C10H8I3InO2 (P-1) | r2SCAN+rVV10 | nearest neighbours (H–C) 1.08 Å | nearest neighbours (C–O) 1.29 Å | nearest neighbours (C–C) 1.34 Å | nearest neighbours (In–C) 2.18 Å | nearest neighbours (In–I) 2.71 Å
CsPu3F10 (No. 12) | r2SCAN+U | magnetisation 0.77 T
Pd8Cu2Bi (No. 12) | r2SCAN | shear modulus 41.4 GPa | Young's modulus 114 GPa | Poisson ratio 0.38 | density 11.8 g/cm³ | hydrostatic bulk modulus 163 GPa | universal anisotropy index 1.5
TlCl3 (No. 12) | r2SCAN+rVV10 | hole mass (at 5° from the normal to the ab plane) 1.9 m_e | hole mass (along b) 4.6 m_e | hole mass (at 5° from a) 4.8 m_e
HfNiZn5 (No. 123) | r2SCAN | interband ε2 (0.5 eV) 53 | interband ε2 (0.75 eV) 42 | interband ε2 (1 eV) 29 | interband ε2 (1.25 eV) 24 | interband ε2 (1.5 eV) 22 | interband ε2 (2 eV) 13
CaAg4Al8 (No. 139) | r2SCAN | mean Bader charge (Ca) 1.33 e | mean Bader charge (Ag) -1.42 e | mean Bader charge (Al) 0.54 e
Ti2PtCu3 (No. 70) | r2SCAN | reflectance (450 nm) 48 % | reflectance (550 nm) 52 % | reflectance (633 nm) 52 % | reflectance (650 nm) 52 %
BaSr2Ca9 (No. 123) | r2SCAN | nearest neighbours (Ca–Ca) 4.03 Å | nearest neighbours (Sr–Ca) 4.03 Å | nearest neighbours (Ba–Ca) 4.05 Å
Gd4C2Br3 (No. 62), 155Gd Mössbauer spectroscopy | r2SCAN | mean isomer shift against a source in SmPd3 0.42 mm/s
RbCa(CO3)F (No. 189) | HSE06 | calculated least direct gap 6.20 eV | calculated band gap with spin-orbit coupling 6.20 eV
Ca2Au15Sb2 (No. 166) | r2SCAN | states at the Fermi level 0.29 per eV per atom
KAc(SO4)2 (P-1) | r2SCAN | electrons per atom (filled shells, S 3p) 1.2 | band centre from the valence band top (filled shells, S 3p) -5.90 eV | electrons per atom (filled shells, O 2p) 4.8 | band centre from the valence band top (filled shells, O 2p) -2.59 eV
Ca3Mg3Zn (P21/m) | r2SCAN | formation energy -0.06 eV/atom
Sr3Np2PuN6 (No. 12) | r2SCAN | nearest neighbours (Np–N) 2.33 Å | nearest neighbours (Pu–N) 2.41 Å | nearest neighbours (Sr–N) 2.69 Å
TiNbVW (No. 216) | r2SCAN | permittivity at 633 nm (ε1) -0.49 | permittivity at 633 nm (ε2) 23
Ca4RhIn (C2/c) | r2SCAN | states at the Fermi level 0.41 per eV per atom